According to HSE06, KBeH3 [P21/c] has a computed minimum direct band gap of 5.48 eV and a computed band gap including spin-orbit coupling of 5.31 eV.
According to HSE06, DyBi2O4Cl [P4/mmm] (remark: 4f levels left out) has a computed minimum direct band gap of 2.77 eV, a computed band gap including spin-orbit coupling of 2.25 eV and a computed lowest direct energy gap with spin–orbit effects of 2.62 eV.